Computed values

When trigonal Sn<sub>2</sub>K<sub>2</sub>Ge<sub>2</sub>O<sub>7</sub> [P-3m1, no. 164] is calculated with DFT (r2SCAN), the density is 4.30 g cm⁻³, the E<sub>hull</sub> (compound itself excluded from the hull) is -43 meV atom⁻¹ and the cohesive energy per atom is 4.58 eV atom⁻¹.

When hexagonal cesium magnesium chloride [P6<sub>3</sub>/mmc, no. 194] is calculated with DFT (r2SCAN), the density is 3.06 g cm⁻³, the E<sub>hull</sub> (compound itself excluded from the hull) is -31 meV atom⁻¹ and the cohesive energy per atom is 3.54 eV atom⁻¹. In experiments on it, the density is 3.09 g/cm³ (hexagonal, CsNiCl3 type, single crystal, X-ray density).

When rhombohedral WAsSe [R-3m, no. 166] is calculated with DFT (r2SCAN), the density is 9.10 g cm⁻³, the E<sub>hull</sub> (compound itself excluded from the hull) is 58 meV atom⁻¹ and the cohesive energy per atom is 4.74 eV atom⁻¹.

When hexagonal NaB<sub>2</sub> [P6/mmm, no. 191] is calculated with DFT (r2SCAN), the density is 2.17 g cm⁻³, the cohesive energy per atom is 4.23 eV atom⁻¹ and the density of states at the Fermi level is 0.313 per eV per atom.

When monoclinic ZnSe<sub>8</sub> [C2, no. 5] is calculated with r2SCAN+rVV10, the density is 5.34 g cm⁻³ and the cohesive energy per atom is 2.66 eV atom⁻¹.

We ran DFT (r2SCAN) on monoclinic Mg<sub>2</sub>SbN<sub>3</sub> [C2/c, no. 15] and found that its density is 5.53 g cm⁻³ and its cohesive energy per atom is 3.89 eV atom⁻¹.

We ran r2SCAN+rVV10 on orthorhombic I (iodine) [Cmcm, no. 63] and found that its density is 5.09 g cm⁻³, its E<sub>hull</sub> (compound itself excluded from the hull) is 102 meV atom⁻¹, its cohesive energy per atom is 1.35 eV atom⁻¹ and its density of states at the Fermi level is 0.86 per eV per atom. In experiments on I (Cmce), the density is 4.953 g/cm³ (298 K, X-ray). In experiments on I (orthorhombic C, Cmce), the cohesive energy is 1.13 eV per atom (atomization enthalpy at 298 K).

We ran DFT (LDA) on orthorhombic InPd<sub>3</sub> [Pmmn, no. 59] and found that its density is 11.86 g cm⁻³ and its density of states at the Fermi level is 0.36 per eV per atom.

When GaAlV2O8 [Cm] is calculated with DFT (PBE), the density is 3.95 g cm⁻³, the E<sub>hull</sub> (compound itself excluded from the hull) is 38 meV atom⁻¹ and the cohesive energy per atom is 5.82 eV atom⁻¹.

We ran DFT (r2SCAN) on monoclinic CaBa<sub>8</sub>Te<sub>3</sub>O<sub>18</sub> [C2/c, no. 15] and found that its density is 6.28 g cm⁻³, its E<sub>hull</sub> (compound itself excluded from the hull) is 8 meV atom⁻¹ and its cohesive energy per atom is 5.08 eV atom⁻¹.

When cubic Al<sub>3</sub>ZnSb<sub>4</sub> [P-43m, no. 215] is calculated with r2SCAN+rVV10, the density is 4.57 g cm⁻³, the E<sub>hull</sub> (compound itself excluded from the hull) is 57 meV atom⁻¹, the cohesive energy per atom is 3.14 eV atom⁻¹ and the density of states at the Fermi level is 0.36 per eV per atom.

When triclinic SnICl<sub>2</sub> [P-1, no. 2] is calculated with r2SCAN+rVV10, the density is 4.02 g cm⁻³, the E<sub>hull</sub> (compound itself excluded from the hull) is 93 meV atom⁻¹ and the cohesive energy per atom is 2.75 eV atom⁻¹.

We ran DFT (r2SCAN) on monoclinic YSbF<sub>6</sub> [Pm, no. 6] and found that its density is 5.23 g cm⁻³, its E<sub>hull</sub> (compound itself excluded from the hull) is 72 meV atom⁻¹ and its cohesive energy per atom is 4.90 eV atom⁻¹.

We ran r2SCAN+rVV10 on 2H-PbI2 [P-3m1] and found that its density is 6.03 g cm⁻³, its E<sub>hull</sub> (compound itself excluded from the hull) is -732 meV atom⁻¹ and its cohesive energy per atom is 2.74 eV atom⁻¹. In the lab, it shows a density of 6.16 g/cm³ (specific gravity) and a cohesive energy of 139.7 kcal/mol.

We ran r2SCAN+rVV10 on trigonal HgHf<sub>2</sub>B<sub>2</sub>Te [P-3m1, no. 164] and found that its density is 11.66 g cm⁻³, its E<sub>hull</sub> (compound itself excluded from the hull) is 163 meV atom⁻¹, its cohesive energy per atom is 5.54 eV atom⁻¹ and its density of states at the Fermi level is 0.34 per eV per atom.

When hexagonal SnCu [P6/mmm, no. 191] is calculated with DFT (PBE), the density is 7.61 g cm⁻³, the E<sub>hull</sub> (compound itself excluded from the hull) is 94 meV atom⁻¹, the cohesive energy per atom is 3.28 eV atom⁻¹ and the density of states at the Fermi level is 0.46 per eV per atom.

We ran DFT (r2SCAN) on monoclinic Na<sub>2</sub>Ti<sub>3</sub>O<sub>7</sub> (sodium trititanate) [P2<sub>1</sub>/m, no. 11] and found that its density is 3.46 g cm⁻³, its E<sub>hull</sub> (compound itself excluded from the hull) is 8 meV atom⁻¹ and its cohesive energy per atom is 6.03 eV atom⁻¹. As measured, it has a density of 3.507 g/cm³.

When tetragonal Ga<sub>2</sub>In<sub>2</sub>Ba [I4/mmm, no. 139] is calculated with DFT (PBEsol), the density is 6.71 g cm⁻³ and the density of states at the Fermi level is 0.20 per eV per atom.

We ran r2SCAN+rVV10 on hexagonal TlInS<sub>2</sub> (thallium indium disulfide) [P6<sub>3</sub>/mmc, no. 194] and found that its density is 6.70 g cm⁻³, its E<sub>hull</sub> (compound itself excluded from the hull) is -43 meV atom⁻¹ and its cohesive energy per atom is 3.50 eV atom⁻¹.

When tetragonal ZnTl<sub>2</sub>F<sub>4</sub> [I4/mmm, no. 139] is calculated with DFT (r2SCAN), the density is 7.79 g cm⁻³, the E<sub>hull</sub> (compound itself excluded from the hull) is -2 meV atom⁻¹ and the cohesive energy per atom is 3.53 eV atom⁻¹.

When monoclinic SnCaP<sub>2</sub>S<sub>6</sub> [Pc, no. 7] is calculated with r2SCAN+rVV10, the density is 3.09 g cm⁻³, the E<sub>hull</sub> (compound itself excluded from the hull) is 4 meV atom⁻¹ and the cohesive energy per atom is 3.97 eV atom⁻¹.

We ran r2SCAN+rVV10 on orthorhombic AuKSe [Pmma, no. 51] and found that its density is 5.66 g cm⁻³, its E<sub>hull</sub> (compound itself excluded from the hull) is 30 meV atom⁻¹ and its cohesive energy per atom is 3.25 eV atom⁻¹.

When half-Heusler LuPtSb [F-43m] is calculated with r2SCAN+rVV10, the density is 12.08 g cm⁻³, the E<sub>hull</sub> (compound itself excluded from the hull) is -206 meV atom⁻¹ and the cohesive energy per atom is 5.80 eV atom⁻¹.

When orthorhombic HgTeO<sub>3</sub> (mercury(II) tellurite) [Pnma, no. 62] is calculated with DFT (r2SCAN), the density is 7.76 g cm⁻³, the E<sub>hull</sub> (compound itself excluded from the hull) is 30 meV atom⁻¹ and the cohesive energy per atom is 3.06 eV atom⁻¹. Measurements on HgTeO3 (phase not stated) find a density of 7.66 g/cm³.

When NiAs-type vanadium monotelluride is calculated with r2SCAN+rVV10, the density is 6.57 g cm⁻³, the E<sub>hull</sub> (compound itself excluded from the hull) is -73 meV atom⁻¹ and the cohesive energy per atom is 4.35 eV atom⁻¹.

When garnet-type In<sub>2</sub>Ca<sub>3</sub>Si<sub>3</sub>O<sub>12</sub> is calculated with DFT (r2SCAN), the density is 4.44 g cm⁻³, the E<sub>hull</sub> (compound itself excluded from the hull) is -19 meV atom⁻¹ and the cohesive energy per atom is 5.90 eV atom⁻¹.

When Cs2MgCdCl6 [P-3m1] is calculated with r2SCAN+rVV10, the density is 3.60 g cm⁻³, the E<sub>hull</sub> (compound itself excluded from the hull) is 7 meV atom⁻¹ and the cohesive energy per atom is 3.36 eV atom⁻¹.

When monoclinic lutetium oxyfluoride is calculated with DFT (r2SCAN), the density is 8.74 g cm⁻³, the E<sub>hull</sub> (compound itself excluded from the hull) is -21 meV atom⁻¹ and the cohesive energy per atom is 6.83 eV atom⁻¹.

When orthorhombic PtNaB [Pbam, no. 55] is calculated with DFT (PBEsol), the density is 8.35 g cm⁻³ and the density of states at the Fermi level is 0.22 per eV per atom.

When rhombohedral SiO<sub>2</sub> (silica) [R-3, no. 148] is calculated with DFT (r2SCAN), the density is 1.86 g cm⁻³ and the cohesive energy per atom is 6.46 eV atom⁻¹. Measurements on SiO2 (hexagonal quartz-like) find a density of 2.65 g/cm³. Measurements on SiO2 (α-quartz, P3121) find a cohesive energy of 6.3861 eV per atom (0 K).

We ran r2SCAN+U on orthorhombic CoCuLi<sub>2</sub>O<sub>4</sub> [Imma, no. 74] (spin-unpolarized) and found that its density is 4.96 g cm⁻³ and its density of states at the Fermi level is 0.394 per eV per atom.

When La2MgRu3 [R-3m] is calculated with DFT (r2SCAN), the density is 8.39 g cm⁻³ and the density of states at the Fermi level is 0.57 per eV per atom.